First-principles data

r2SCAN+rVV10 run on (101) surface of α-cristobalite SiO2 with 4.9 Q³ silanols/nm², gain peak (mostly the Si-O stretch of O bonded to Hf and Si) in the infrared difference spectrum (after less before, reacting groups only, field normal to the surface, 20 cm-1 line width) of the step O-Hf(NEtMe)(OH)2* + H2O → O-Hf(OH)3* + HNEtMe (earlier: Hf(NEtMe)4 binds at O-H and loses NEtMe as HNEtMe, then H2O replaces the grafted group's NEtMe with OH, releasing HNEtMe (twice)), A_cell = 1.6 nm² (remark: not checked against measurements; the product may have lower forms) finished: infrared intensity gained (per cell, as that of one line of the same height) = 170 km/mol